β-Si3N4(0001) with 6.0 NH2 and 6.0 NH per nm², band of the antisymmetric N-H stretch of weakly hydrogen-bonded NH2 bonded to Si (one mode per cell) at the reacting site after the step N-H* + N-HfCl3* → (N)2HfCl2* + HCl (earlier: HfCl4 binds at N-H and loses Cl as HCl), 1.5 nm² cell
functional: r2SCAN+rVV10
remark: not checked against measurements; the product may have lower forms
infrared intensity (per cell, field normal to the surface): 4.8 km/mol

MoOCl4 on CO-precovered Mo(110) (10.7 CO/nm²), supercell area of 1.12 nm²
functional: r2SCAN+rVV10//rev-vdW-DF2
remark: the same calculation in rev-vdW-DF2 missed its lab check on clean surfaces; a pose with a barely broken bond is lower; an adsorbed state may be short-lived; it may split as it lands
adsorption energy (negative if bound): -0.39 eV

clean (001) surface of germanium with 2×1 periodicity, reaction AsH3(g) → AsH2* + H* (dissociative adsorption; AsH2 goes to the Ge atom and H to the P atom) at the two atoms of one dimer (bare Ge and bare P), 2.56 nm² supercell
functional: rev-vdW-DF2//r2SCAN+rVV10
remark: not checked against measurements; the adsorbed state is at another site
adsorption energy before reaction (negative if bound): -0.67 eV

gas-phase protolysis MoH2(EtCp)2 + HCOOH → MoH(EtCp)2(HCOO) + H2
functional: PW6B95-D3(BJ)//ωB97X-D3(BJ)
remark: the same calculation in ωB97M-V missed its lab check on activation energies
activation enthalpy at 298 K (from separated reactants, singlet path): 122.1 kJ/mol

free-standing β-Ga2O3 (-201) slab (C2/m phase) with 6 cation layers, 1 × (O → 2 Cl) on every face per 45 Å² cell, 2×1 surface cell, indices w.r.t. the 12.2 × 3.0 × 5.8 Å cell
functional: r2SCAN on r2SCAN+rVV10 geometries
remark: not checked against measurements
surface energy (mean of both faces, relative to the crystal and free HCl and H2O at 0 K): 0.48 J/m2
energy relative to the bulk β (C2/m) phase and free HCl and H2O at 0 K: 111.4 meV per cation
energy change from the bare film (per O replaced by 2 Cl, taking up HCl and giving off H2O, negative if favorable): -1.686 eV
magnitude of the difference between its faces' vacuum levels: 0.00 eV

gas-phase abstraction Rh(cod)Cp + Br → Rh(cyclo[CH2CH2CHCHCH2CHCHCH])Cp + HBr, cod: 1,5-cyclooctadiene
functional: ωB97M-V on a saddle from the learned potential OrbMol-v2
remark: not checked against measurements; DFT didn't confirm this saddle
transition-state electronic energy relative to the separated reactants (doublet path): -7.2 kJ/mol

parallel-plate capacitor of wurtzite-type Al0.67Sc0.33N(0001) with both W(110) plates grounded, 8 cation planes thick, ordered alloy with zigzag chains of the rarer cation, bcc W strained to fit the film, abrupt single-domain model, with 1 N added for each outermost cation at its top interface, polarized away from the top interface, at the interface that the polarization points toward
functional: r2SCAN+rVV10
remark: not checked against measurements; an electrode reconstructed
distance from the film's outermost cations to the electrode's first plane: 2.61 Å
buckling of the electrode's first plane: 0.43 Å
Bader charge of the nearer half of the electrode: -3.48 e/nm²
mean Bader charge of the film's outermost N: -2.21 e
greatest height of the film's N beyond its outermost cations: -0.22 Å

O GB diffusion in bcc Nb (along the Σ3(112)[1-10] STGB)
functional: RPBE
remark: the same calculation in r2SCAN missed its lab check
migration barrier of the interstitial O (along [1-10]): 1.33 eV
migration barrier of the interstitial O (along [11-1]): 1.31 eV

one Co atom inserted into a silicon-rich a-SiN:H network containing 13% hydrogen, charge state +2, averaged over the lowest-energy site in each cell
functional: r²SCAN
remark: the glass is a bond-switching model; charge or spin leaves the guest in some cells
net spin moment: 2 μB

ordered Hf0.5Zr0.5O2 (Pc, no. 7), La substitutional on Zr neighboring a Ga substitutional on Hf, polar orthorhombic phase, Hf and Zr in alternate (001) planes, charge -1, spin 1/2, about C1 symmetry, nucleus: O with 2 Zr at 2.05 to 2.16 Å and 1 Hf at 2.13 Å, 2.68 Å from the atom with the most spin
functional: HSE
remark: this charge is never the stable one
principal ¹⁷O hyperfine value (smallest in size): 0.59 MHz
principal ¹⁷O hyperfine value (middle in size): 0.67 MHz
principal ¹⁷O hyperfine value (largest in size): -8.46 MHz
core-polarization part of the isotropic ¹⁷O hyperfine coupling: 2.35 MHz

4H-silicon carbide, H at an interstitial site neighboring a Ga substitutional on Si, k configuration on the Si sublattice, M(q = -1) = 1 μ_B, M(q = -2) = 0 μ_B
functional: DD-r2SCAN + one-dimensional multiphonon theory with HSE06 coupling
remark: one charge is never the lowest (negative U); the pair isn't bound at some charges; from an extrapolated curve; other routes probably dominate; such values missed their lab check badly, and real capture can be far faster
direct multiphonon capture cross-section at 300 K (hole capture at charge -2): 2.3e-18 cm²

one Si atom on free-standing monolayer h-BN with a divacancy
functional: r2SCAN+rVV10
remark: barely checked against measurements; bonds of the sheet break open
energy relative to an adatom on the pristine sheet (at its deepest site): -8.60 eV

a-SiO2 with OH:Si = 1:6 (Si36O75H6 cell), reaction Si-O + HBr → Si-Br + H-O of one molecule with one Si-O bond, mean value for 3 representative bonds
functional: r2SCAN+rVV10
remark: this method missed its lab check on reaction energies; the glass is a bond-switching model; at some sites the attacked bond doesn't fully break
reaction energy (from the free gas and the empty glass, negative if favourable): 1.19 eV

wurtzite zinc oxide, Tc substitutional on Zn, minimum-energy configuration at every charge state
functional: HSE
remark: the spin is unsure; not checked against measurements
transition level above valence band (+3/+2): 1.28 eV
pressure coefficient of the transition level's height above the valence band (+3/+2): -40 meV/GPa
pressure coefficient of the transition level's depth below the conduction band (+3/+2): 56 meV/GPa

CuAu-I ordered In0.5Ga0.5As (P-4m2, no. 115), In vacancy defect neighboring a Sn substitutional on In, ordered alloy, lowest-energy configuration for each charge state
functional: DD-r2SCAN
remark: not checked against measurements
transition level above valence band (-1/-2): 0.47 eV
pressure coefficient of the transition level's height above the valence band (-1/-2): 6 meV/GPa
pressure coefficient of the transition level's depth below the conduction band (-1/-2): 94 meV/GPa

diamond-cubic germanium, Nb at a substitutional site, minimum-energy configuration at every charge state
functional: DD-r2SCAN
isotropic principal value of the elastic dipole (positive if it expands the crystal) (charge -1, Fermi level at the valence band top): 4.9 eV

antipolar orthorhombic (Pbca) HfO2 with La on 6.25% of the cation sites and Ta on 6.25% of the cation sites, clamped to the polar phase's (001) plane at +2% biaxial strain, in its own lowest orientation, one quasi-random Hf28La2Ta2O64 cell
functional: DFT-LDA
remark: not checked against measurements
energy relative to the polar Pca21 film: -23.0 meV per formula unit

amorphous In-Ga-Zn-O (In:Ga:Zn = 1:1:2), O atom (bonded to 1 In and 3 Zn; 3.50 Å from the defect) at an O vacancy holding two H (charge 0; as two H on metals; the missing O was bonded to 2 In and 2 Zn; nearest metals Zn at 1.8 Å, In at 2.2 Å, In at 2.4 Å, Zn at 2.6 Å and Ga at 3.3 Å)
functional: r²SCAN
remark: such values missed their lab check; a learned potential made the glass
quadrupole coupling C_Q of ¹⁷O: 3.25 MHz
field-gradient asymmetry η: 0.76

cubic strontium titanate, Ar at an interstitial site, chemical potentials referenced to the elemental phases
functional: HSE
remark: a lower state may be missing; the guest may have taken a host atom's site; not checked against measurements
formation energy with Fermi level at valence band top (charge 0): 7.22 eV

gas-phase product complex Nb(N(CH3)2)Br4·Al(N(CH3)2)2Br from the ligand exchange NbBr5 + Al(N(CH3)2)3, S = 0
functional: ωB97X-D3(BJ)
entropy at 298 K and 1 bar relative to the separated reactants: -166.9 J/(mol K)
Br-Al distance (additional bond between the two reactants): 2.56 Å
Br-Al Mayer bond order (additional bond between the two reactants): 0.48
total Hirshfeld charge on the first reactant's atoms: -0.08 e

breaking of the Mo-O bond in a cluster model of MoO3, MoO2(OH)-OMoO2OH, on reaction with H3PO4 in the aqueous phase, extra explicit waters: 4, etchant: 1 M, path: new group binds to the metal first
functional: ωB97M-V/SMD//B3LYP-D4
remark: this method missed its lab check; includes the metal's uptake of water; the metal may hold too few waters; forms with a further bridge, which can be much lower, were left out
electronic energy of the reactant complex relative to the separated reactants: -71.0 kJ/mol
electronic energy of the first transition state relative to the separated reactants (Mo-O forms): -69.2 kJ/mol
electronic energy of the first intermediate relative to the separated reactants (with the bond whole and a new group other than water on the metal): -98.8 kJ/mol
electronic energy of the second transition state relative to the separated reactants (H transfer): -57.5 kJ/mol
electronic energy of the second intermediate relative to the separated reactants (with the bond whole and a new group other than water on the metal): -74.8 kJ/mol
electronic energy of the third transition state relative to the separated reactants (Mo-O breaks): -48.0 kJ/mol

amorphous In-Ga-Zn-O (In:Ga:Zn = 1:3:6), Zn atom (bonded to 4 O and 1 H; to 5 O without the defect; 1.87 Å from the defect) at an O vacancy holding one H (charge -1; as H on metal; the missing O was bonded to 2 Ga and 2 Zn; nearest metals Zn at 1.8 Å, Zn at 2.2 Å, Ga at 2.7 Å, Ga at 3.1 Å and Ga at 3.4 Å)
functional: r²SCAN
remark: not checked against measurements; a learned potential made the glass; it may ionize in a larger cell; metals trap two of the electrons, and in HSE06 such forms are almost never as stable as charge +1; without the cell's charged background, about 0.2 eV higher per unit of positive charge; with the core hole its sign may differ
initial-state Zn 1s binding-energy shift (relative to its element's mean in the defect-free film): 0.12 eV
initial-state Zn 1s binding-energy shift (relative to the same atom without the defect): 0.16 eV

titanium diboride (P6/mmm, no. 191), Sn dissolved, chemical potentials bounded by the elemental phases or spontaneous vacancy formation, competing compounds not considered
functional: RPBE on r2SCAN geometries
remark: the same calculation in r2SCAN missed its lab check; may not be converged with the cell's size; this route is in doubt
equilibrium activation energy of diffusion by Ti vacancies, from its most stable site (Ti-rich): 10.16 eV
equilibrium activation energy of diffusion by Ti vacancies, from its most stable site (B-rich): 6.73 eV

hydroxylated α-cristobalite SiO2(101) (single silanols, 4.9 OH/nm²), band of the N-Si stretch of SiH bonded to two N and O (mixed with the symmetric N-C stretch of CH3 bonded to N; one mode per cell) at the reacting site after the step Hf-O-H* + SiH(NMe2)3 → Hf-O-SiH(NMe2)2* + HNMe2 (earlier: HfCl4 binds at O-H and loses Cl as HCl, then H2O replaces the grafted group's Cl with OH, releasing HCl (three times)), 1.6 nm² surface cell
functional: GGA-PBEsol
remark: not checked against measurements; the product may have lower forms
infrared intensity (per cell, field normal to the surface): 2.8 km/mol